First-principles data

DFT-r2SCAN gives Sr2MgBiSb in Cmc2_1, No. 36 a powder SHG coefficient of 19.5 pm/V, a maximum SHG coefficient d for parallel pump and harmonic polarizations of 33.0 pm/V and a Miller coefficient of 0.036 pm/V.

DFT-r2SCAN gives MgAl4S7 in Pmn2_1, No. 31 a powder SHG coefficient of 3.26 pm/V, a maximum SHG coefficient d for parallel pump and harmonic polarizations of 5.30 pm/V and a Miller coefficient of 0.111 pm/V.

DFT-r2SCAN predicts that YCuSc4S8 in R3m has a powder SHG coefficient of 38.7 pm/V, a maximum SHG coefficient d for parallel pump and harmonic polarizations of 63.8 pm/V and a Miller coefficient of 0.173 pm/V.

DFT-r2SCAN gives Pb3GeO5 in P2_1, No. 4 a powder SHG coefficient of 1.43 pm/V, a maximum SHG coefficient d for parallel pump and harmonic polarizations of 2.70 pm/V and a Miller coefficient of 0.022 pm/V.

DFT-r2SCAN gives half-Heusler TaCoSn a powder SHG coefficient of 56.6 pm/V, a maximum SHG coefficient d for parallel pump and harmonic polarizations of 77.3 pm/V, a real part of the refractive index of 4.402 and a Miller coefficient of 0.009 pm/V.

DFT-r2SCAN predicts that HgCd2S3 in Cc, No. 9 has a powder SHG coefficient of 29.6 pm/V, a maximum SHG coefficient d for parallel pump and harmonic polarizations of 41.3 pm/V and a Miller coefficient of 0.173 pm/V.

DFT-r2SCAN gives Mg2VO3(PO4) in Cm, No. 8 a powder SHG coefficient of 4.77 pm/V, a maximum SHG coefficient d for parallel pump and harmonic polarizations of 10.6 pm/V and a Miller coefficient of 0.399 pm/V.

DFT-r2SCAN gives Ba2Sr2BiSbO in I4mm, No. 107 a powder SHG coefficient of 4.41 pm/V, a maximum SHG coefficient d for parallel pump and harmonic polarizations of 10.0 pm/V and a Miller coefficient of 0.013 pm/V.